Computed values

Calculations on the aqueous cleavage of the Ge-O bond of GeH2(GeH3)-OH (a cluster model of germanium) by F⁻ (associative attack at 1 molar etchant, with 3 more water molecules included explicitly) with ωB97M-V/SMD//B3LYP-D4 (remark: this method missed its lab check; the change with temperature is unreliable; rough, as its top isn't a saddle) yield a Gibbs energy barrier at 80 °C (largest rise from the reactants or any minimum reached first) of 88.8 kJ/mol and a log10 of the Eyring rate per bond in s⁻¹ (80 °C, 1 mol/L of etchant) of -0.3.
With ωB97M-V/SMD//B3LYP-D4, we obtain for the aqueous cleavage of the Ge-F bond of [GeF5-F]²⁻ by OH⁻ (3 more waters included explicitly, 1 mol dm⁻³ etchant, proceeds dissociatively) (remark: this method missed its lab check; the change with temperature is unreliable; continuum solvation is poor at so high a charge; rough, as its top isn't a saddle) a Gibbs energy barrier at 80 °C (largest rise from the reactants or any minimum reached first) of 152.7 kJ/mol and a log10 of the Eyring rate per bond in s⁻¹ (80 °C, 1 mol/L of etchant) of -9.7.
Calculations on the aqueous cleavage of the Sn-O bond of Sn(OH)3-OSn(OH)3 (a cluster model of SnO2) by H2PO4⁻ (3 further explicit waters, etchant at 1 mol/L, a path on which the metal first binds the new group) with ωB97M-V/SMD//B3LYP-D4 (remark: this method missed its lab check; the change with temperature is unreliable; the metal has fewer neighbors than in many solids, so may react far more easily than its film; the metal may hold too few waters; ωB97M-V's barriers on metals are below measured ones; forms with a further bridge, which can be much lower, were left out) yield a Gibbs energy barrier at 80 °C (largest rise from the reactants or any minimum reached first) of 41.9 kJ/mol, a log10 of the Eyring rate per bond in s⁻¹ (80 °C, 1 mol/L of etchant) of 6.7, a Gibbs energy barrier at 160 °C (largest rise from the reactants or any minimum reached first) of 44.0 kJ/mol and a log10 of the Eyring rate per bond in s⁻¹ (160 °C, 1 mol/L of etchant) of 7.7.
Calculations on Si–O bond cleavage in Si(OH)3-OSiH3 (a cluster model of SiO2) by HF in aqueous solution (no further explicit waters, etchant at 1 mol/L, associative path) with ωB97M-V/SMD//B3LYP-D4 (remark: this method missed its lab check; the change with temperature is unreliable) yield a Gibbs energy barrier at 80 °C (largest rise from the reactants or any minimum reached first) of 103.2 kJ/mol and a log10 of the Eyring rate per bond in s⁻¹ (80 °C, 1 mol/L of etchant) of -2.4.
Calculations on the aqueous cleavage of the Si-H bond of SiH-H on an edge of a ten-atom cage cut from silicon and capped with H, as on a (100) face (a cluster model of silicon) by HF (3 further explicit waters, etchant at 1 mol/L, associative path) with ωB97M-V/SMD//B3LYP-D4 (remark: this method missed its lab check; the change with temperature is unreliable) yield a Gibbs energy barrier at 80 °C (largest rise from the reactants or any minimum reached first) of 89.3 kJ/mol and a log10 of the Eyring rate per bond in s⁻¹ (80 °C, 1 mol/L of etchant) of -0.3.
With ωB97M-V/SMD//B3LYP-D4, we obtain for Si–N bond cleavage in the silicon oxynitride cluster model Si(OSiH3)(NH2)2-NHSiH3 by F⁻ in aqueous solution (associative attack at 1 molar etchant, with 3 more water molecules included explicitly) (remark: this method missed its lab check; the change with temperature is unreliable; ωB97M-V's Si-N barriers are far below those from measured etch rates) a Gibbs energy barrier at 80 °C (largest rise from the reactants or any minimum reached first) of 87.5 kJ/mol and a log10 of the Eyring rate per bond in s⁻¹ (80 °C, 1 mol/L of etchant) of -0.1.
Calculations on Si-N bond breaking by aqueous N(CH3)4⁺/OH⁻ etchant in the Si nitride model cluster Si(NH2)3-NH2 (3 additional explicit water molecules, 1 M preassociated etchant, associative pathway) with ωB97M-V/SMD//B3LYP-D4 (remark: this method missed its lab check; the change with temperature is unreliable; ωB97M-V's Si-N barriers are far below those from measured etch rates) yield a Gibbs energy barrier at 80 °C (largest rise from the reactants or any minimum reached first) of 76.0 kJ/mol and a log10 of the Eyring rate per bond in s⁻¹ (80 °C, 1 mol/L of preassociated etchant) of 1.6.
With ωB97M-V/SMD//B3LYP-D4, we obtain for the aqueous cleavage of the Si-O bond of Si(OH)-O at a corner of the cage Si4O6, whose other corners bear H (a cluster model of SiO2) by acid hydrolysis with H3O⁺ (associative attack at 1 molar etchant, with 3 more water molecules included explicitly) (remark: this method missed its lab check; the change with temperature is unreliable; probably too high, as the hydronium must stay beside the bond) a Gibbs energy barrier at 80 °C (largest rise from the reactants or any minimum reached first) of 78.8 kJ/mol, a log10 of the Eyring rate per bond in s⁻¹ (80 °C, 1 mol/L of etchant) of 1.2, a Gibbs energy barrier at 160 °C (largest rise from the reactants or any minimum reached first) of 94.6 kJ/mol and a log10 of the Eyring rate per bond in s⁻¹ (160 °C, 1 mol/L of etchant) of 1.6.
Calculations on Si-Cl bond cleavage in Si(SiH3)3-Cl (cluster model of halogen-etched Si) by aqueous OH⁻ (extra explicit H2O: 3, etchant: 1 mol/L, pathway: direct, no adduct) with ωB97M-V/SMD//B3LYP-D4 (remark: this method missed its lab check; the change with temperature is unreliable; rough, as its top isn't a saddle) yield a Gibbs energy barrier at 80 °C (largest rise from the reactants or any minimum reached first) of 50.8 kJ/mol and a log10 of the Eyring rate per bond in s⁻¹ (80 °C, 1 mol/L of etchant) of 5.4.
Calculations on W-O scission by HOAc (aqueous, WO3 modeled as the cluster WO2(OH)-OWO2OH) (3 extra explicit H2O, [etchant] = 1 M, incoming ligand coordinates to the metal first) with ωB97M-V/SMD//B3LYP-D4 (remark: this method missed its lab check; the change with temperature is unreliable; rough, as its top isn't a saddle; the metal has fewer neighbors than in many solids, so may react far more easily than its film; the metal may hold too few waters; ωB97M-V's barriers on metals are below measured ones; forms with a further bridge, which can be much lower, were left out) yield a Gibbs energy barrier at 80 °C (largest rise from the reactants or any minimum reached first) of 54.2 kJ/mol and a log10 of the Eyring rate per bond in s⁻¹ (80 °C, 1 mol/L of etchant) of 4.9.
With ωB97M-V/SMD//B3LYP-D4, we obtain for hydrolysis of the Si–O bond in the SiO2 cluster model Si(OH)3-OSiH3 by H2O in aqueous solution (in neat water with 3 additional explicit waters, associative route) (remark: this method missed its lab check; the change with temperature is unreliable) a Gibbs energy barrier at 80 °C (largest rise from the reactants or any minimum reached first) of 96.6 kJ/mol, a log10 of the Eyring rate per bond in s⁻¹ (80 °C, in pure water) of -1.4, a Gibbs energy barrier at 160 °C (largest rise from the reactants or any minimum reached first) of 112.8 kJ/mol and a log10 of the Eyring rate per bond in s⁻¹ (160 °C, in pure water) of -0.6.
With ωB97M-V/SMD//B3LYP-D4, we obtain for ethylenediamine-assisted hydrolysis of the Si–O bond in the low-k organosilicate cluster model Si(CH3)(OH)2–OSiH3 in aqueous solution (associative attack at 1 molar etchant, with 3 more water molecules included explicitly) (remark: this method missed its lab check; the change with temperature is unreliable) a Gibbs energy barrier at 80 °C (largest rise from the reactants or any minimum reached first) of 72.4 kJ/mol and a log10 of the Eyring rate per bond in s⁻¹ (80 °C, 1 mol/L of etchant) of 2.2.
With ωB97M-V/SMD//B3LYP-D4, we obtain for the oxidative attack of H2O2 on the Si–Ge bond of the Si(GeH3)(OH)2–GeH3 cluster model of SiGe in water (3 more waters included explicitly, 1 mol dm⁻³ etchant, oxidation proceeds stepwise) (remark: this method missed its lab check; the change with temperature is unreliable; ωB97M-V's barriers for Ge and SiGe are far above those from measured etch rates) a Gibbs energy barrier at 80 °C (largest rise from the reactants or any minimum reached first) of 111.2 kJ/mol and a log10 of the Eyring rate per bond in s⁻¹ (80 °C, 1 mol/L of etchant) of -3.6.
Calculations on W–O bond cleavage in WO2(OH)-OWO2OH (a cluster model of WO3) by HCl in aqueous solution (via initial addition of the incoming ligand to the metal, 1 M etchant as a preformed complex, 3 added explicit waters) with ωB97M-V/SMD//B3LYP-D4 (remark: this method missed its lab check; the change with temperature is unreliable; rough, as its top isn't a saddle; the metal has fewer neighbors than in many solids, so may react far more easily than its film; the metal may hold too few waters; ωB97M-V's barriers on metals are below measured ones; forms with a further bridge, which can be much lower, were left out) yield a Gibbs energy barrier at 80 °C (largest rise from the reactants or any minimum reached first) of 56.8 kJ/mol and a log10 of the Eyring rate per bond in s⁻¹ (80 °C, 1 mol/L of preassociated etchant) of 4.5.
Calculations on Si–N bond rupture upon H3PO4 attack on the silicon nitride model compound Si(NHSiH3)2F-NHSiH3 in aqueous media (associative attack at 1 molar etchant, with 3 more water molecules included explicitly) with ωB97M-V/SMD//B3LYP-D4 (remark: this method missed its lab check; the change with temperature is unreliable; ωB97M-V's Si-N barriers are far below those from measured etch rates) yield a Gibbs energy barrier at 80 °C (largest rise from the reactants or any minimum reached first) of 54.1 kJ/mol, a log10 of the Eyring rate per bond in s⁻¹ (80 °C, 1 mol/L of etchant) of 4.9, a Gibbs energy barrier at 160 °C (largest rise from the reactants or any minimum reached first) of 72.4 kJ/mol and a log10 of the Eyring rate per bond in s⁻¹ (160 °C, 1 mol/L of etchant) of 4.2.
Calculations on the aqueous oxidation of the Si-Si bond of Si(OH)-Si across the dimer of a nine-atom cage cut from Si(100) and capped with H (a cluster model of silicon) by peracetic acid (3 more waters included explicitly, 1 mol dm⁻³ etchant, oxidation proceeds stepwise) with ωB97M-V/SMD//B3LYP-D4 (remark: this method missed its lab check; the change with temperature is unreliable) yield a Gibbs energy barrier at 80 °C (largest rise from the reactants or any minimum reached first) of 89.3 kJ/mol and a log10 of the Eyring rate per bond in s⁻¹ (80 °C, 1 mol/L of etchant) of -0.3.
Calculations on the aqueous cleavage of the Ti-O bond of Ti(OH)3-OSi(OH)3 (a cluster model of a silicate of Ti) by acid hydrolysis with H3O⁺ (1 M etchant, +3 explicit H2O, hydrolytic cleavage) with ωB97M-V/SMD//B3LYP-D4 (remark: this method missed its lab check; the change with temperature is unreliable; the metal has fewer neighbors than in many solids, so may react far more easily than its film; the metal may hold too few waters; ωB97M-V's barriers on metals are below measured ones; forms with a further bridge, which can be much lower, were left out) yield a Gibbs energy barrier at 80 °C (largest rise from the reactants or any minimum reached first) of 44.9 kJ/mol, a log10 of the Eyring rate per bond in s⁻¹ (80 °C, 1 mol/L of etchant) of 6.2, a Gibbs energy barrier at 160 °C (largest rise from the reactants or any minimum reached first) of 62.9 kJ/mol and a log10 of the Eyring rate per bond in s⁻¹ (160 °C, 1 mol/L of etchant) of 5.4.
Calculations on Si–O bond cleavage in SiF3-OSiH3 (a cluster model of SiO2) by H2SO4 in aqueous solution (3 additional explicit water molecules, 1 M preassociated etchant, associative pathway) with ωB97M-V/SMD//B3LYP-D4 (remark: this method missed its lab check; the change with temperature is unreliable) yield a Gibbs energy barrier at 80 °C (largest rise from the reactants or any minimum reached first) of 76.2 kJ/mol, a log10 of the Eyring rate per bond in s⁻¹ (80 °C, 1 mol/L of preassociated etchant) of 1.6, a Gibbs energy barrier at 160 °C (largest rise from the reactants or any minimum reached first) of 91.4 kJ/mol and a log10 of the Eyring rate per bond in s⁻¹ (160 °C, 1 mol/L of preassociated etchant) of 1.9.
With ωB97M-V/SMD//B3LYP-D4, we obtain for the aqueous cleavage of the Zn-O bond of Zn(OH)(H2O)2-OGa(OH)2(H2O) (a cluster model of an oxide of In, Ga, Zn or Sn, such as IGZO or ITO) by oxalic acid (3 extra explicit H2O, [etchant] = 1 M, incoming ligand coordinates to the metal first) (remark: this method missed its lab check; the change with temperature is unreliable; the metal has fewer neighbors than in many solids, so may react far more easily than its film; the metal may hold too few waters; ωB97M-V's barriers on metals are below measured ones; forms with a further bridge, which can be much lower, were left out) a Gibbs energy barrier at 80 °C (largest rise from the reactants or any minimum reached first) of 29.0 kJ/mol and a log10 of the Eyring rate per bond in s⁻¹ (80 °C, 1 mol/L of etchant) of 8.6.
Calculations on Al–Sb bond cleavage in Al(OH)2(H2O)-SbH2 (a cluster model of AlSb) by HCl in aqueous solution (via initial addition of the incoming ligand to the metal, 1 M etchant as a preformed complex, 3 added explicit waters) with ωB97M-V/SMD//B3LYP-D4 (remark: this method missed its lab check; the change with temperature is unreliable; the metal has fewer neighbors than in many solids, so may react far more easily than its film; the metal may hold too few waters; ωB97M-V's barriers on metals are below measured ones) yield a Gibbs energy barrier at 80 °C (largest rise from the reactants or any minimum reached first) of 33.6 kJ/mol and a log10 of the Eyring rate per bond in s⁻¹ (80 °C, 1 mol/L of preassociated etchant) of 7.9.
With ωB97M-V/SMD//B3LYP-D4, we obtain for the aqueous oxidation of the Si-H bond of Si(SiH3)(PH2)(OH)-H (a cluster model of silicon with phosphorus) by HO2⁻ (3 more waters included explicitly, 1 mol dm⁻³ etchant, oxidation proceeds stepwise) (remark: this method missed its lab check; the change with temperature is unreliable; probably too high, as this functional overestimates saddles with a long O-O bond) a Gibbs energy barrier at 80 °C (largest rise from the reactants or any minimum reached first) of 61.2 kJ/mol and a log10 of the Eyring rate per bond in s⁻¹ (80 °C, 1 mol/L of etchant) of 3.8.
Calculations on the aqueous oxidation of the Ga-P bond of GaCl2(H2O)-PH2 (a cluster model of GaP) by H2O2 (3 further explicit waters, etchant at 1 mol/L, multistep oxidation) with ωB97M-V/SMD//B3LYP-D4 (remark: this method missed its lab check; the change with temperature is unreliable; B3LYP-D4 and ωB97M-V disagree, so the saddle may be misplaced; probably too high, as this functional overestimates saddles with a long O-O bond; the metal has fewer neighbors than in many solids, so may react far more easily than its film; the metal may hold too few waters; ωB97M-V's barriers on metals are below measured ones) yield a Gibbs energy barrier at 80 °C (largest rise from the reactants or any minimum reached first) of 119.8 kJ/mol and a log10 of the Eyring rate per bond in s⁻¹ (80 °C, 1 mol/L of etchant) of -4.9.
With ωB97M-V/SMD//B3LYP-D4, we obtain for the aqueous oxidation of the Si-Si bond of SiH(GeH3)(SiH3)-SiH3 (a cluster model of SiGe) by peracetic acid (oxidation in a single elementary step, 1 molar etchant, 3 more waters included explicitly) (remark: this method missed its lab check; the change with temperature is unreliable) a Gibbs energy barrier at 80 °C (largest rise from the reactants or any minimum reached first) of 125.4 kJ/mol and a log10 of the Eyring rate per bond in s⁻¹ (80 °C, 1 mol/L of etchant) of -5.7.
With ωB97M-V/SMD//B3LYP-D4, we obtain for the aqueous cleavage of the Sn-O bond of Sn(CH3)(OH)2-OSn(OH)2CH3 (a cluster model of a tin-oxo resist) by H2O2 (keeping its O-O bond) (3 extra explicit H2O, [etchant] = 1 M, incoming ligand coordinates to the metal first) (remark: this method missed its lab check; the change with temperature is unreliable; the metal has fewer neighbors than in many solids, so may react far more easily than its film; the metal may hold too few waters; ωB97M-V's barriers on metals are below measured ones; forms with a further bridge, which can be much lower, were left out) a Gibbs energy barrier at 80 °C (largest rise from the reactants or any minimum reached first) of 34.6 kJ/mol and a log10 of the Eyring rate per bond in s⁻¹ (80 °C, 1 mol/L of etchant) of 7.7.